Computed values

CdGaAsSe (R3m, No. 160) | DFT-PBEsol | cell volume per atom: 25.2 Å³ per atom